Calculated properties

Task: estimate the RPBE result for Mg2Ni3P (R-3m, No. 166) (remark: not checked against measurements).
Answer: (ħω_p,a)² 12.6 eV² and square of the intraband plasma energy along the c axis 44.2 eV²

Task: estimate the PBEsol result for perovskite-structured KNbO3 ((001) film, biaxial ε∥ = -1%, SG Cm, pc axes a ≤ b) (remark: the same calculation in r2SCAN+rVV10 missed its lab check; functionals give different space groups; the cell is polar, so this may be a frozen ferroelectric's response; r2SCAN+rVV10 missed a lab check of how strain shifts anatase's soft mode).
Answer: soft-mode frequency (E ∥ a) 112 1/cm, soft phonon frequency for polarization along b 112 1/cm, frequency of the c-polarised soft phonon 287 1/cm, a-axis soft-mode contribution normalized to the a-axis ionic dielectric constant 0.58, fraction of the b-axis ionic permittivity due to the soft mode 0.58 and relative contribution of the soft mode to the lattice dielectric constant along c 0.65

Q: What does optB88-vdW//rev-vdW-DF2 give for the reaction Zn(dmap)* → Zn* + dmap* on Cu(111) (dmap: 1-dimethylamino-2-propoxide) (remark: this method puts whole depositions too far uphill)?
A: The reaction energy with each species adsorbed separately is 0.31 eV.

Task: estimate the r2SCAN + Kubo-Greenwood on PBEsol geometries result for randomly distributed substitutional H on N sites in TiN (Fm-3m, No. 225) (mean over directions with stationary atoms, defect-to-lattice-site ratio 2.9:100, or 6% of the nitrogen positions) (remark: not checked against measurements).
Answer: residual (zero-temperature) resistivity 39.1 micro-ohm cm and residual electrical resistivity normalized by defect concentration 14 μΩ cm per % of sites